First-principles data

Crystal & Space group & System & Functional & Remark & top zone-centre optical mode [cm-1] \\
\hline
Y2ScAlN4 & Pmm2 & - & PET-OMat-S (machine-learned potential) & without LO-TO splitting & 630 \\
Ge2SnC2 & C2/m & - & PET-OMAD-S (machine-learned potential) & doubtful: it relaxed to a cell whose proportions differ from the given one's by over 8%; without LO-TO splitting & 1078 \\
ZrCo₅ & F4̄3m & - & SevenNet-l3i5 (machine-learned potential) & without LO-TO splitting & 376 \\
NaBCl₄ & Cmcm & - & PBEsol & without LO-TO splitting & 687 \\
Hf₂CAs & P6₃/mmc & - & optPBE-vdW & without LO-TO splitting & 506 \\
Ba3Ga2Ge2 & Immm & - & HSE06 & without LO-TO splitting & 244 \\
CoMn₂TiO₆ & R3 & - & PET-OMat-S (machine-learned potential) & without LO-TO splitting & 637 \\
SrMg₂AgSi & I4mm & - & SevenNet-0 (machine-learned potential) & without LO-TO splitting & 241 \\
MnGa2SbO8 & Cmmm & - & PBEsol & without LO-TO splitting & 781 \\
Ga₃B₃As₄Bi₂ & P3m1 & - & SevenNet-l3i5 (machine-learned potential) & without LO-TO splitting & 642 \\
2H-cadmium iodide & - & - & rev-vdW-DF2 & without LO-TO splitting & 131 \\
PtRh₄ & I4/m & - & SevenNet-0 (machine-learned potential) & without LO-TO splitting & 177 \\
Ca₄Ni₄Pb & C2/m & - & MACE-MPA-0 (machine-learned potential) & without LO-TO splitting & 215 \\
IrGe & P63mc & - & HSE06 & without LO-TO splitting & 271 \\
CdSnMg₂Te₄ & I4̄ & - & PET-MAD-S 1.6 (machine-learned potential) & without LO-TO splitting & 250 \\
Ca₂MgS₃ & P3̄m1 & - & r²SCAN & without LO-TO splitting & 348 \\
PbSnZnSe3 & P3m1 & - & PET-OMat-S (machine-learned potential) & doubtful: it relaxed to a cell whose proportions differ from the given one's by over 8%; without LO-TO splitting & 173 \\
Ta₃Pt₂ & I4/mmm & - & MACE-MPA-0 (machine-learned potential) & without LO-TO splitting & 125 \\
sodium antimonate & Cmcm & - & MACE-MPA-0+D3(BJ) (machine-learned potential) & without LO-TO splitting & 802 \\
Sr₂CuSb & Fm3̄m & - & WC & without LO-TO splitting & 121 \\
Pb₂SnZnS₄ & Pm & - & PET-OMAD-S (machine-learned potential) & without LO-TO splitting & 306 \\
TaMoRuNi5 & Pmm2 & - & SevenNet-0 (machine-learned potential) & without LO-TO splitting & 223 \\
ZrCu₄Al₈ & I4/mmm & - & PET-OMat-S (machine-learned potential) & without LO-TO splitting & 405 \\
carbon ditelluride & Cmce & at 6 gigapascals & r2SCAN+D3(BJ) & without LO-TO splitting & 1017 \\
NaScW2O8 & P-3m1 & - & PBEsol & without LO-TO splitting & 997 \\
Ba4Au2SbP & P2/m & - & PBEsol & without LO-TO splitting & 178 \\
AgCu5 & P-3m1 & - & EAM (force field) & without LO-TO splitting & 261 \\
Mg₈S₃Se₄Te & P4/mmm & - & PET-OMat-S (machine-learned potential) & without LO-TO splitting & 341 \\
Ti₂TaRu₃ & Cmmm & - & PET-MAD-S 1.6 (machine-learned potential) & without LO-TO splitting & 253 \\
C₁₀H₂₄Cu₂N₄O₈ & P1̄ & at 2 gigapascals & rVV10 & not the ground state; doubtful; without LO-TO splitting & 3105 \\
LiBiOSe & P4/nmm & - & SevenNet-l3i5 (machine-learned potential) & without LO-TO splitting & 483 \\
C₆H₁₃ClN₂ & Cmc2₁ & at 2 gigapascals & rVV10 & without LO-TO splitting & 3108 \\